Relaxed structures from a DFT study of TaF5 adsorbed on Al-terminated Al3Ta(110) precovered with 2.9 I per nm²

They can include metastable forms and reference structures, such as a clean host or a free molecule. Learned potentials proposed many of the starting structures, and made any amorphous part.

A slab (Al66F5I4Ta19), relaxed in rev-vdW-DF2 with the first 48 atoms held:
94
Lattice="10.8783 0 0 -2.7196 12.8247 0 0 0 27.5" pbc="T T F"
Al 1.36 2.138 6
Al 4.079 2.138 6
Al 6.799 2.138 6
Al 9.518 2.138 6
Al -1.36 6.412 6
Al 1.36 6.412 6
Al 4.079 6.412 6
Al 6.799 6.412 6
Al -1.36 10.687 6
Al 1.36 10.687 6
Al 4.079 10.687 6
Al 6.799 10.687 6
Al 0 0 7.36
Ta 2.72 0 7.36
Al 5.439 0 7.36
Ta 8.159 0 7.36
Ta 0 4.275 7.36
Al 2.72 4.275 7.36
Ta 5.439 4.275 7.36
Al 8.159 4.275 7.36
Al 0 8.55 7.36
Ta 2.72 8.55 7.36
Al 5.439 8.55 7.36
Ta 8.159 8.55 7.36
Al 1.36 2.138 8.72
Al 4.079 2.138 8.72
Al 6.799 2.138 8.72
Al 9.518 2.138 8.72
Al -1.36 6.412 8.72
Al 1.36 6.412 8.72
Al 4.079 6.412 8.72
Al 6.799 6.412 8.72
Al -1.36 10.687 8.72
Al 1.36 10.687 8.72
Al 4.079 10.687 8.72
Al 6.799 10.687 8.72
Ta 0 0 10.079
Al 2.72 0 10.079
Ta 5.439 0 10.079
Al 8.159 0 10.079
Al 0 4.275 10.079
Ta 2.72 4.275 10.079
Al 5.439 4.275 10.079
Ta 8.159 4.275 10.079
Ta 0 8.55 10.079
Al 2.72 8.55 10.079
Ta 5.439 8.55 10.079
Al 8.159 8.55 10.079
Al 1.363 2.128 11.401
Al 4.078 2.133 11.421
Al 6.802 2.133 11.422
Al 9.516 2.129 11.403
Al 1.364 6.418 11.401
Al 4.077 6.418 11.416
Al 6.803 6.42 11.419
Al 9.516 6.42 11.401
Al -1.359 10.683 11.426
Al 1.364 10.684 11.427
Al 4.082 10.68 11.431
Al 6.795 10.679 11.429
Ta 2.726 0.009 12.733
Ta 8.158 0.007 12.738
Ta 0.002 4.27 12.72
Ta 5.442 4.286 12.82
Ta 2.724 8.539 12.758
Ta 8.157 8.548 12.764
Al 0.003 8.576 12.949
Al 2.689 4.272 12.972
Al 8.194 4.276 12.974
Al 5.44 8.553 13.009
Al -2.716 12.812 12.983
Al 5.441 0.015 13.091
Al 1.351 2.114 14.094
Al 4.024 2.121 14.104
Al 6.86 2.123 14.107
Al 9.533 2.113 14.093
Al -1.348 6.436 14.088
Al 1.348 6.431 14.084
Al 4.017 6.435 14.106
Al 6.865 6.438 14.108
Al -1.372 10.691 14.147
Al 1.384 10.68 14.147
Al 4.069 10.679 14.152
Al 6.807 10.691 14.153
Ta 5.438 4.286 15.667
F 4.081 2.78 15.909
F 6.795 2.779 15.911
F 4.086 5.804 15.909
F 6.787 5.806 15.912
I 0.007 1.862 16.509
I 0.004 6.442 16.494
I 5.437 10.434 16.565
I 0.003 10.642 16.552
F 5.436 4.288 17.584

A slab (Al66F5I4Ta19), relaxed in rev-vdW-DF2 with the first 48 atoms held:
94
Lattice="10.8783 0 0 -2.7196 12.8247 0 0 0 27.5" pbc="T T F"
Al 1.36 2.138 6
Al 4.079 2.138 6
Al 6.799 2.138 6
Al 9.518 2.138 6
Al -1.36 6.412 6
Al 1.36 6.412 6
Al 4.079 6.412 6
Al 6.799 6.412 6
Al -1.36 10.687 6
Al 1.36 10.687 6
Al 4.079 10.687 6
Al 6.799 10.687 6
Al 0 0 7.36
Ta 2.72 0 7.36
Al 5.439 0 7.36
Ta 8.159 0 7.36
Ta 0 4.275 7.36
Al 2.72 4.275 7.36
Ta 5.439 4.275 7.36
Al 8.159 4.275 7.36
Al 0 8.55 7.36
Ta 2.72 8.55 7.36
Al 5.439 8.55 7.36
Ta 8.159 8.55 7.36
Al 1.36 2.138 8.72
Al 4.079 2.138 8.72
Al 6.799 2.138 8.72
Al 9.518 2.138 8.72
Al -1.36 6.412 8.72
Al 1.36 6.412 8.72
Al 4.079 6.412 8.72
Al 6.799 6.412 8.72
Al -1.36 10.687 8.72
Al 1.36 10.687 8.72
Al 4.079 10.687 8.72
Al 6.799 10.687 8.72
Ta 0 0 10.079
Al 2.72 0 10.079
Ta 5.439 0 10.079
Al 8.159 0 10.079
Al 0 4.275 10.079
Ta 2.72 4.275 10.079
Al 5.439 4.275 10.079
Ta 8.159 4.275 10.079
Ta 0 8.55 10.079
Al 2.72 8.55 10.079
Ta 5.439 8.55 10.079
Al 8.159 8.55 10.079
Al 1.361 2.132 11.428
Al 4.08 2.127 11.425
Al 6.802 2.133 11.42
Al 9.525 2.134 11.426
Al -1.356 6.407 11.427
Al 1.358 6.406 11.408
Al 4.085 6.404 11.41
Al 6.794 6.411 11.418
Al -1.358 10.696 11.426
Al 1.356 10.693 11.405
Al 4.085 10.694 11.41
Al 6.793 10.692 11.416
Ta 8.161 0.008 12.743
Ta 0.006 4.283 12.743
Ta 5.443 4.269 12.716
Ta 2.734 8.546 12.722
Ta 0.002 12.816 12.771
Ta 8.126 8.56 12.87
Al 0.014 0.025 12.964
Al 5.442 0.022 12.954
Al 2.725 4.267 12.985
Al 8.176 4.274 13.032
Al 0.038 8.544 12.95
Al 5.404 8.548 13.036
Al 4.069 2.141 14.148
Al 6.815 2.139 14.139
Al 9.51 2.128 14.149
Al 6.736 6.271 14.1
Al -1.255 6.422 14.135
Al 1.396 6.395 14.101
Al 4.081 6.377 14.112
Al -1.248 10.676 14.137
Al 1.396 10.698 14.096
Al 4.082 10.715 14.106
Al 6.734 10.839 14.099
Al 1.375 2.147 14.158
Ta 7.983 8.56 15.57
F 7.27 6.499 15.808
F 7.307 10.649 15.794
F -1.326 7.254 15.881
F -1.313 9.849 15.883
F 6.2 8.584 16.236
I 2.737 6.121 16.524
I 2.732 10.726 16.51
I -0.007 1.883 16.563
I 5.454 2.1 16.554

A slab (Al66F5I4Ta19), relaxed in rev-vdW-DF2 with the first 48 atoms held:
94
Lattice="10.8783 0 0 -2.7196 12.8247 0 0 0 27.5" pbc="T T F"
Al 1.36 2.138 6
Al 4.079 2.138 6
Al 6.799 2.138 6
Al 9.518 2.138 6
Al -1.36 6.412 6
Al 1.36 6.412 6
Al 4.079 6.412 6
Al 6.799 6.412 6
Al -1.36 10.687 6
Al 1.36 10.687 6
Al 4.079 10.687 6
Al 6.799 10.687 6
Al 0 0 7.36
Ta 2.72 0 7.36
Al 5.439 0 7.36
Ta 8.159 0 7.36
Ta 0 4.275 7.36
Al 2.72 4.275 7.36
Ta 5.439 4.275 7.36
Al 8.159 4.275 7.36
Al 0 8.55 7.36
Ta 2.72 8.55 7.36
Al 5.439 8.55 7.36
Ta 8.159 8.55 7.36
Al 1.36 2.138 8.72
Al 4.079 2.138 8.72
Al 6.799 2.138 8.72
Al 9.518 2.138 8.72
Al -1.36 6.412 8.72
Al 1.36 6.412 8.72
Al 4.079 6.412 8.72
Al 6.799 6.412 8.72
Al -1.36 10.687 8.72
Al 1.36 10.687 8.72
Al 4.079 10.687 8.72
Al 6.799 10.687 8.72
Ta 0 0 10.079
Al 2.72 0 10.079
Ta 5.439 0 10.079
Al 8.159 0 10.079
Al 0 4.275 10.079
Ta 2.72 4.275 10.079
Al 5.439 4.275 10.079
Ta 8.159 4.275 10.079
Ta 0 8.55 10.079
Al 2.72 8.55 10.079
Ta 5.439 8.55 10.079
Al 8.159 8.55 10.079
Al 1.359 2.139 11.429
Al 4.08 2.141 11.432
Al 6.796 2.139 11.405
Al 9.52 2.136 11.404
Al -1.358 6.406 11.424
Al 1.361 6.4 11.425
Al 4.075 6.404 11.425
Al 6.8 6.408 11.424
Al -1.365 10.687 11.411
Al 1.365 10.687 11.408
Al 4.082 10.68 11.424
Al 6.796 10.681 11.426
Ta 2.72 0.024 12.741
Ta 8.163 8.55 12.741
Ta 2.715 8.554 12.732
Ta -0.001 4.265 12.769
Ta 5.438 4.281 12.778
Ta 5.437 12.819 12.758
Al -0.002 0.007 13.012
Al 5.439 0.013 13.016
Al 2.718 4.244 13.032
Al 8.159 4.317 12.963
Al 0 8.543 13.044
Al 5.439 8.562 12.988
Al 6.817 2.159 14.029
Al 9.493 2.154 14.025
Al -1.352 10.694 14.042
Al 1.352 10.695 14.036
Al -1.348 6.404 14.145
Al 1.336 6.402 14.132
Al 4.092 6.419 14.136
Al 6.795 6.42 14.148
Al 4.049 10.684 14.14
Al 6.829 10.68 14.144
Al 1.329 2.101 14.162
Al 4.109 2.103 14.166
F 4.014 1.85 16.069
F 1.419 1.862 16.067
I 2.706 6.536 16.531
I 5.441 10.372 16.54
I 8.165 6.22 16.566
I -0.032 11.667 17.181
Ta 2.714 1.573 17.634
F 2.728 3.441 17.792
F 1.279 1.425 18.802
F 4.148 1.395 18.798
